First-principles data

Q: What does rev-vdW-DF2 give for an ordered monolayer of the sulfonic acid C10H5F17O3S (R-SO3H → RSO3* + H*, R = 1H,1H,2H,2H-perfluorodecyl, H* on a surface anion) on bare (0001) surface of α-Al2O3 (coverage 3.41 molecules nm⁻², 2 per surface cell) (remark: not checked against measurements)?
A: The SAM formation energy per molecule vs the unfunctionalized surface and gas-phase precursor (negative if exothermic) is -3.35 eV and the area-normalised energy of reaction between the uncoated substrate and the vapour (negative when exothermic) is -11.4 eV/nm².

Q: What does LDA on r²SCAN+rVV10 geometries give for a shorted capacitor of polar (Pca21) ZrO2 (001) between W(110) electrodes (8 cation planes thick, bcc W strained to fit the film, abrupt single-domain model, polarization counted from cubic fluorite) (remark: not checked against measurements)?
A: The out-of-plane electric field in the film (negative when opposite to the polarization) is 0.6 MV/cm.

Task: estimate the PBEsol ΔSCF on r²SCAN+rVV10 geometries result for a C atom (bonded to 3 H and Si; one of 3 alike) of intact adsorbed trimethyl(pyrrolidino)silane on TiN(100) (clean surface) (surface coverage 0.86 nm⁻²) (remark: not checked against measurements; the hole is probably overscreened in this small cell).
Answer: core-level C 1s binding-energy shift (relative to C bonded to 3 H and Si in gaseous SiMe3(NC4H8), after adding the adsorbate-free surface's work function) -1.25 eV

Task: estimate the ωB97M-V//ωB97X-D3(BJ) result for the reaction of YCl3 with SiH4 to form Y(SiH3)Cl2 and HCl in the gas phase (remark: not checked against measurements).
Answer: enthalpy change of the reaction at 298 K 230.0 kJ/mol, ΔGr at 1 bar and 100 °C 218.9 kJ/mol, ΔGr at 1 bar and 200 °C 216.0 kJ/mol, ΔGr at 1 bar and 300 °C 213.0 kJ/mol and ΔGr at 1 bar and 400 °C 210.0 kJ/mol

Task: estimate the optB88-vdW//rev-vdW-DF2 result for the dissociation of adsorbed CH3C(C)C(CH2)O into adsorbed CH3C(C)C(CH)O and H on Ru(0001) (remark: the same calculation in rev-vdW-DF2 missed its lab check).
Answer: activation energy from the adsorbed reactant 0.86 eV

Task: estimate the r2SCAN result for Al on Cu's site in amorphous Cu50Zr50 (mean over sites) (remark: a learned potential made the glass).
Answer: Bader effective charge of Al, positive for electron loss -0.31 e, volume assigned to aluminum by Bader partitioning of the charge density 16.9 Å³, Al magmom 0.0 Bohr magnetons and shortest interatomic distance from Al 2.47 angstrom

Task: estimate the r²SCAN+rVV10 result for a slab model of the orthorhombic Pca21 ZrO2 (101) surface (free-standing, 8 cation layers) (polar c direction, ε∥ = -3% (biaxial), each 35 Å² cell carrying 1 extra OH⁻ on its positive surface and 1 extra H⁺ on its negative surface) (remark: not checked against measurements).
Answer: avg. bond length (cation layer no. 1 from the +P surface) 2.068 angstrom, avg. bond length (cation layer no. 2 from the +P surface) 2.154 angstrom, avg. bond length (cation layer no. 3 from the +P surface) 2.138 angstrom, avg. bond length (cation layer no. 4 from the +P surface) 2.127 angstrom, avg. bond length (cation layer no. 5 from the +P surface) 2.126 angstrom and avg. bond length (cation layer no. 6 from the +P surface) 2.126 angstrom

Q: What does r2SCAN give for Al-site Mo at the [1-10] symmetric tilt Σ3 (112) grain boundary in CsCl-type NiAl (substitutional at an Al site 1.3 Å from the GB plane, one solute per 0.80 nm²) (remark: not checked against measurements)?
A: The energy change on moving the solute from a substitutional site in bulk NiAl to the segregation site is -0.27 eV.